Calculations on one impact of a neutral 35 eV Ar atom on bare W(110) (incident along the normal, aimed at a point 0.1 Å from the highest W atom, on a line that passes 0.10 Å from W at the top and 1.48 Å from W 2.1 Å below the top, slab at 0 K, depths below the host's highest atom, negative above it) with r2SCAN molecular dynamics (remark: one trajectory, not a mean) yield a projectile depth at 1 fs of -4.27 Å, a projectile depth at 6 fs of -3.62 Å, a projectile depth at 11 fs of -2.97 Å, a projectile depth at 16 fs of -2.32 Å, a projectile depth at 21.3 fs of -1.68 Å and a projectile depth at 26.1 fs of -1.36 Å.
With r2SCAN molecular dynamics, we obtain for one impact of a neutral 25 eV He atom on monolayer of MoS2 (incident along the normal, aimed at a point 0.1 Å from the highest Mo atom, on a line that passes 1.77 Å from S at the top and 1.80 Å from S at the top, slab at 0 K, depths below the host's highest atom, negative above it) (remark: one trajectory, not a mean) a projectile depth at 0.4 fs of -2.37 Å, a projectile depth at 2.3 fs of -1.72 Å, a projectile depth at 4.2 fs of -1.07 Å, a projectile depth at 6.1 fs of -0.43 Å, a projectile depth at 8.3 fs of 0.22 Å and a projectile depth at 10.2 fs of 0.58 Å.
Calculations on one impact of a neutral 6.8 eV Xe atom on bare Pt(111) surface (incident angle 30° (0° = normal), undeflected path 0.85 Å from one Pt and 1.93 Å from a second, both in the top layer, sample at 0 K, depths referenced to the topmost host atom, negative outward) with r2SCAN molecular dynamics (remark: one trajectory, not a mean) yield a projectile depth at 1.3 fs of -4.41 Å, a projectile depth at 24 fs of -3.78 Å, a projectile depth at 44.4 fs of -3.21 Å, a projectile depth at 64.9 fs of -2.65 Å, a projectile depth at 86.4 fs of -2.10 Å and a projectile depth at 118.6 fs of -1.64 Å.
With r2SCAN molecular dynamics, we obtain for one impact of a neutral 25 eV Ar atom on (100) surface of silicon, initially bare with p(2×2) buckled dimers, after addition of 13.5 fluorine atoms per square nanometer (incident along the normal, aimed at a point 0.1 Å from the highest Si atom, on a line that passes 1.30 Å from F 0.8 Å above the top and 1.50 Å from F 0.6 Å above the top, slab at 0 K, depths below the host's highest atom, negative above it) (remark: one trajectory, not a mean) a projectile depth at 60 fs of -1.78 Å, a projectile depth at 81.4 fs of -2.38 Å, a projectile depth at 102.4 fs of -3.01 Å and a projectile depth at 123.1 fs of -3.63 Å.
With r2SCAN molecular dynamics, we obtain for one impact of a neutral 25 eV Ar atom on chlorinated monoclinic HfO2(-111), with 2.3 terminal Cl and 6.9 bridging Cl per nm² (incident along the normal, aimed at a point 0.1 Å from the highest Hf atom, on a line that passes 0.10 Å from Hf at the top and 1.27 Å from O 1.5 Å below the top, slab at 0 K, depths below the host's highest atom, negative above it) (remark: one trajectory, not a mean) a projectile depth at 1.2 fs of -4.77 Å, a projectile depth at 7.1 fs of -4.12 Å, a projectile depth at 13 fs of -3.47 Å, a projectile depth at 19.1 fs of -2.82 Å, a projectile depth at 25.6 fs of -2.18 Å and a projectile depth at 35.2 fs of -1.55 Å.
With r2SCAN molecular dynamics, we obtain for one impact of a neutral 25 eV H atom on bare Cu(111) surface (incidence: normal, impact parameters: 0.71 Å and 1.90 Å (two first-layer Cu atoms), slab temperature: 0 K, depth origin: topmost host atom, positive downward) (remark: the slab is thin for this impact; one trajectory, not a mean; leaves out the loss to the electrons, which may be larger) a projectile depth at 0.1 fs of -2.76 Å, a projectile depth at 1 fs of -2.13 Å, a projectile depth at 1.9 fs of -1.50 Å, a projectile depth at 2.8 fs of -0.87 Å, a projectile depth at 3.8 fs of -0.27 Å and a projectile depth at 4.8 fs of 0.20 Å.
With r2SCAN molecular dynamics, we obtain for one impact of a neutral 36 eV Ar atom on (0001) plane of graphite (incidence: normal, impact parameters: 0.70 Å and 0.72 Å (two first-layer C atoms), slab temperature: 0 K, depth origin: topmost host atom, positive downward) (remark: one trajectory, not a mean) a projectile depth at 1 fs of -3.32 Å, a projectile depth at 5.9 fs of -2.67 Å, a projectile depth at 10.9 fs of -2.02 Å, a projectile depth at 16.4 fs of -1.38 Å, a projectile depth at 19 fs of -1.14 Å and a projectile depth at 25.4 fs of -0.74 Å.
With r2SCAN molecular dynamics, we obtain for one impact of a neutral 25 eV Ar atom on Cl-terminated Si0.5Ge0.5(100)-(2×1) (one Cl per dimer atom) (incidence along the surface normal, impact parameter 1.58 Å with respect to Cl at height 1.9 Å and 1.82 Å with respect to Si at depth 2.5 Å, surface temperature 0 K, depth counted downward from the top host atom) (remark: one trajectory, not a mean) a projectile depth at 33.3 fs of -2.00 Å, a projectile depth at 41.2 fs of -1.37 Å, a projectile depth at 85.5 fs of 1.81 Å, a projectile depth at 190.2 fs of -0.38 Å, a projectile depth at 271.2 fs of -2.58 Å and a projectile depth at 352.2 fs of -5.26 Å.
Calculations on one impact of a neutral 35 eV Ar atom on rearranged form of amorphous SiO2 with F (0° off-normal, 0 K slab, initial line of flight 0.56 Å from F (z = 1.4 Å) and 0.92 Å from Si (z = 2.3 Å), depth z positive into the slab from the outermost host atom) with r2SCAN molecular dynamics (remark: one trajectory, not a mean; a learned potential made the glass) yield a projectile depth at 37.8 fs of 1.23 Å, a projectile depth at 53.8 fs of 1.42 Å, a projectile depth at 122.9 fs of 1.06 Å, a projectile depth at 211.4 fs of 0.23 Å, a projectile depth at 327.9 fs of -0.90 Å and a projectile depth at 453.9 fs of -2.42 Å.
Calculations on one impact of a neutral 25 eV Ar atom on bare Ru(0001) surface (incident perpendicular to a 0 K slab, targeted 0.1 Å from the middle of the widest opening between the top atoms, undeflected path passing 1.46 Å from one top Ru atom and 1.58 Å from another, depths positive below and negative above the uppermost host atom) with r2SCAN molecular dynamics (remark: one trajectory, not a mean) yield a projectile depth at 1.2 fs of -3.87 Å, a projectile depth at 7.1 fs of -3.22 Å, a projectile depth at 13 fs of -2.57 Å, a projectile depth at 19 fs of -1.92 Å, a projectile depth at 25.4 fs of -1.28 Å and a projectile depth at 31.5 fs of -0.78 Å.